Simulation summary

RPBE ΔSCF on r2SCAN+rVV10 geometries run on bare Co(0001), surface Co atom (bonded to H and 9 Co, and to O of the adsorbate; 0.1 Å above the adsorbate-free surface's top heavy atom) beside the adsorbed product of the step H2O → OH* + H* (H2O dissociates at a bond to H), coverage 1.19 per nm² (remark: the product may have lower forms; about the mean of a spin-split line) finished: Co 2p3/2 binding energy shift relative to the substrate peak = -0.16 eV